First-principles data

At the transition-state theory on r2SCAN+rVV10 level, the reaction O-H* + Hf(MeCp)2Me2 → O-Hf(MeCp)2Me* + CH4 (Hf(MeCp)2Me2 = dimethylbis(methylcyclopentadienyl)hafnium) on amorphous HfO₂ with 6.7 OH/nm² (1.19 nm² cell, gas at 10 Pa) (remark: this method missed its lab check on sticking probabilities; a higher saddle may lie on the way; an approximate top, which may be no true saddle; crowded by its periodic images; one patch of a glass that a learned potential made) shows a Arrhenius activation energy of the reaction from the adsorbed state (250 °C) of 0.83 eV, a log10 of the prefactor of the reaction from the adsorbed state in s⁻¹ (250 °C) of 11.0 and a log10 of the rate constant of the reaction from the adsorbed state in s⁻¹ (250 °C) of 3.0. At the r2SCAN ΔSCF on r2SCAN+rVV10 geometries level, an N atom (bonded to 2 C and Si, and to Ru of the surface) of intact adsorbed SiH3(NMe2) on clean (110)-oriented RuAl surface (coverage 1.00 per nm²) (remark: its lab check passed, but had no case like this; at best metastable, as a reacted form is lower) shows a core-level N 1s binding energy (from the Fermi level, calibrated to one measured line) of 399.52 eV. According to HSE06-D3(BJ)//r2SCAN+rVV10 with a ωB97M-V cluster correction, the reaction Si2H6(g) → SiH3* + SiH3* (dissociative adsorption) at two bonded surface atoms (bare Ge and bare Ge) on Si(110) with H termination away from the reaction site (1.25 nm² cell) (remark: not checked against measurements) has an adsorption energy before reaction (negative if bound) of -0.50 eV and a reaction energy (from the separated reactants to the product) of -2.27 eV. At the r²SCAN level, a Ge dangling bond (backed by three O) with added H near the interface of nitrided GeO2 on Ge(001) (5.1 Å into the amorphous GeO2 from interface 1) (remark: one site in one model; the defect moves or rebonds away from this site; a lower structure may be missing; not checked against measurements) shows a passivation reaction energy (negative if exothermic) exchanging atoms with H2 molecules (Fermi level at mid-gap of Ge) of -1.24 eV. According to binary-encounter-Bethe (BEB) theory on Hartree-Fock orbitals with an ωB97M-V threshold, gaseous GeH3(NHtBu) (name: (tert-butylamino)germane) (remark: not checked against measurements) has a total electron-impact ionization cross section at 70 eV of 17.2 Å², a total electron-impact ionization cross section at 100 eV of 16.6 Å², a total electron-impact ionization cross section at 200 eV of 13.0 Å², a total electron-impact ionization cross section at 500 eV of 7.56 Å² and a total electron-impact ionization cross section at 1000 eV of 4.56 Å². At the HSE06 on r2SCAN geometries level, an O atom (bonded to 4 In; 3.43 Å from the defect) at an O vacancy holding two H (charge 0; as two H on metals; the missing O was bonded to 2 In, 1 Ga and 1 Zn; nearest metals Zn at 1.9 Å, In at 2.2 Å, Ga at 2.3 Å, In at 2.6 Å and Zn at 3.1 Å) in a-In–Ga–Zn–O with cation ratio In:Ga:Zn = 2:1:2 (remark: such values missed their lab check; a learned potential made the glass; includes a lasting rearrangement of the glass) shows a quadrupole coupling C_Q of ¹⁷O of -0.94 MHz. At the r2SCAN+rVV10 level, the reaction Si-O + H2O → Si-OH + H-O of one molecule with one Si-O bond in a-MgSiO₃ (at one 1.6 Å bond picked for a low transition state, with the attacked Si bonded to 4 O, and the leaving O to 1 Si and 3 Mg at angles of 116°, 118° and 139° to the bond) (remark: this method missed its lab check on reaction energies; a learned potential made the glass; other bonds change too; the search is unsure in glasses with a metal; the attacked bond doesn't fully break; counted from a lower form of the glass) shows a reaction energy (from the free gas and the empty glass, negative if favourable) of -0.22 eV. According to CCSD(T)//ωB97X-D3(BJ), the gas-phase dissociation CH2(SiMe3)2 → (CH3)3SiCHSi(CH3)3 + H (parent molecule: bis(trimethylsilyl)methane) (remark: not checked against measurements) has a bond dissociation energy at 0 K of 4.18 eV. According to rev-vdW-DF2//r2SCAN+rVV10, bis(ethylcyclopentadienyl)ruthenium adsorbed on a full inhibitor layer of acetic acid (bound by AcOH + OH* → C2H3O2* + H2O; 5.6 per nm²), less one molecule per cell, on Cu2O(100) with 5.6 bridging OH per nm² (a model of copper's native oxide) (1.43 nm² cell) (remark: not checked against measurements) has a molecular adsorption energy (negative if bound) of -0.60 eV. At the r2SCAN+rVV10//rev-vdW-DF2 level, CH₃OH* → CH₂OH* + H* on EtCp-precovered Ru(0001) (1.9 EtCp/nm²) (1.59 nm² cell) (remark: not checked against measurements) shows a reaction energy (each species adsorbed separately) of -0.49 eV. At the HSE level, N on C's site with added H near the interface of SiO2 on 4H-SiC(11-20) (2.4 Å into the 4H-SiC from interface 1) (remark: one site in one model; the passivant doesn't stay bonded at the defect; not checked against measurements) shows a binding energy (positive if bound) relative to a free H atom (charge 0 before and after) of 3.12 eV, a binding energy (positive if bound) relative to a free H atom (Fermi level at mid-gap of 4H-SiC) of 2.95 eV and a binding energy (positive if bound) relative to a free H atom (Fermi level at the CBM of 4H-SiC) of 1.97 eV. According to ωB97M-V/SMD//B3LYP-D4 with 12 explicit outer waters, [Fe(C₂H₃N₃)(H₂O)₅]³⁺(aq) (octahedral, sextet, ligand bound by 1 ring N, protonated at ring N; ligand, in any protonation state: 1,2,3-triazole) has a total intrinsic atomic orbital charge on the outer waters of 0.92 e. According to PBEsol ΔSCF on HSE06 geometries, an added N atom (bonded to 1 N at 1.51 Å, 1 Ga at 1.86 Å, 1 Zn at 1.99 Å and 1 Hf at 2.09 Å; 0.5 Å into the amorphous InGaZn4O7 from the interface) at an O vacancy with 2 N in place of 2 O beside it (charge +2; 0.8 Å into the amorphous InGaZn4O7 from the interface) in a stack of amorphous HfO2 on amorphous InGaZn4O7 (remark: atoms' shifts narrowly missed their lab check; one small model of the interface; includes a wider rearrangement of the stack; atoms move off their sites) has a core-level N 1s binding energy (from the valence band maximum of amorphous InGaZn4O7, calibrated to one measured line) of 396.63 eV. According to r2SCAN+rVV10, the reaction Si-O + HF → Si-F + H-O of one molecule with one Si-O bond in borophosphosilicate glass with three B and two P to 14 Si (modelled as Si28B6P4O75) (at one 1.63 Å bond picked for a low transition state, with the attacked Si bonded to 4 O, and the leaving O to 2 Si at an angle of 126° to the bond, in the product) (remark: the glass is a bond-switching model) has a distance from the attacked Si to the leaving O of 3.42 Å, a distance from the attacked Si to the molecule's F of 1.59 Å, a distance from the molecule's F to the transferred H of 2.20 Å and a distance from the leaving O to the transferred H of 0.97 Å. At the PBEsol on HSE06 geometries level, a Nᵢ center in β-silicon nitride (P6₃/m, no. 176) (charge -2, spin 1/2, about C1 symmetry, nucleus: Si with 5 N at 1.76 to 1.86 Å, 1.76 Å from the atom with the most spin) (remark: this charge is never the stable one) shows a net spin on the atom (in its Voronoi cell) of -0.005 electrons. According to r2SCAN-D4//ωB97X-D3(BJ), the gas-phase ion-pair formation e⁻ + AlH2(iBu) → AlH(iBu)⁺ + H⁻ + e⁻ (remark: not checked against measurements) has a thermochemical threshold energy at 0 K of 8.95 eV. At the r²SCAN level, V_O near the Al₂O₃/GaN(0001) interface (0.8 Å into the amorphous Al2O3 from interface 1, the Ga face, (0001), of GaN against Al2O3) (remark: one site in one model; a metastable level in HSE06; a lower structure may be missing; the same calculation in HSE06 missed its lab check) shows a transition level above valence band of GaN (+2/+1) of 1.62 eV. According to LDA, tetragonal (P42/nmc) Hf0.5Zr0.5O2 with Gd on 12.5% of the cation sites, Ge on 6.25% of the cation sites and compensating vacancies on 3.12% of the O sites (stress-free, one quasi-random Hf13Zr13Gd4Ge2O62 cell) (remark: not checked against measurements) has a shortest edge of the pseudocubic cell of 5.046 Å, a middle edge of the pseudocubic cell of 5.082 Å and a longest edge of the pseudocubic cell of 5.092 Å. At the rev-vdW-DF2 level, the reaction MoOBr3* → MoOBr2* + Br* on Si-terminated hexagonal MoSi2(10-11) (remark: this method puts whole depositions too far uphill; the surface itself rearranges) shows a reaction energy (each species adsorbed separately) of -0.86 eV. According to HSE, a Mn_Si center in silicon (Si) (in its lowest form at each charge) (remark: a charge isn't stable at this strain) has a change in formation energy at -2% biaxial strain in the (001) plane in the most favourable orientation (charge +1, Fermi level at the valence band top) of 145 meV. According to GGA-PBEsol, anatase-phase TiO₂ in which 2 In and 2 Ta replace Ti atoms in a cell of 8 formula units (lowest arrangement found, stress-free) (remark: the same calculation in r2SCAN+rVV10 missed its lab check; these methods wrongly put other TiO2 phases below rutile) has an energy relative to the rutile phase of -19.0 meV per formula unit. According to r2SCAN+rVV10, the surface of amorphous InGaZnO₄, initially clean, with HBr adsorbed at an areal density of 6.0 nm⁻² (1.16 nm² cell) (remark: a rebuilt layer, which a real surface needn't reach; one patch of a glass that a learned potential made) has a mean Bader charge before the modification (surface Zn bonded to 1 Br of the added atoms) of 1.29 e, a mean Bader charge after the modification (surface Zn bonded to 1 Br of the added atoms) of 1.28 e, a mean length of the intact back bonds to O before the modification (surface Zn bonded to 1 Br of the added atoms) of 1.943 Å and a mean length of the intact back bonds to O after the modification (surface Zn bonded to 1 Br of the added atoms) of 1.990 Å. According to r2SCAN+rVV10, a surface Si atom (bonded to 3 Co and 3 Si, and to O of the adsorbate; 0.2 Å below the adsorbate-free surface's top heavy atom) beside intact adsorbed CF3COOH on pristine CoSi₂(111) terminated by a complete Si–Co–Si triple layer (coverage 0.91 per nm²) (remark: at best metastable, as a reacted form is lower) has a shortest bond length Si-Co of 2.25 Å, a longest bond length Si-Co of 2.39 Å, a shortest bond length Si-Si of 2.49 Å, a longest bond length Si-Si of 2.62 Å and a bond length Si-O (to the adsorbate) of 1.91 Å. At the HSE06 on r2SCAN geometries level, an O atom (bonded to 3 In; 3.60 Å from the defect) at an O vacancy (charge +2; the missing O was bonded to 3 In and 1 Zn; nearest metals In at 2.3 Å, In at 2.4 Å, In at 2.4 Å, Zn at 2.7 Å and Ga at 3.6 Å) in a-In–Ga–Zn–O with cation ratio In:Ga:Zn = 4:1:1 (remark: such values missed their lab check; a learned potential made the glass; includes a lasting rearrangement of the glass) shows a quadrupole coupling C_Q of ¹⁷O of 5.59 MHz.